{"formula": "Mo3CP2", "sg": "R32", "case": "Ta substituting for Mo, 16.7% Ta", "xc": "DFT (PBEsol)", "N(E) within ~0.4 eV of EF [states/eV per atom]": 0.380}
{"formula": "HfSnO4", "sg": "Cmmm, No. 65", "xc": "DFT (PBE)", "calculated width of the largest electronic gap close to EF [eV]": 2.411, "calculated E_gap (HOMO-LUMO) [eV]": 2.411}
{"formula": "Ba2ScTaO6", "sg": "P4/mmm, No. 123", "case": "Cl-on-O substitution (next to 1 Ta), 1 in every 24 substituted", "xc": "DFT (PBE)", "a [Å]": 4.134, "lattice parameter c [Å]": 8.595, "average distance from the dopant site to its nearest neighbor [Å]": 2.459, "volume change per atom [%]": 2.812}
{"formula": "ScSbSeTe2", "sg": "Cm, No. 8", "case": "atomically thin sheet, 2-layer", "xc": "PBE+D3(BJ)", "remark": "doubtful: the gap is so narrow that the bands may be crossed or inverted", "calculated bandgap [eV]": 0.13}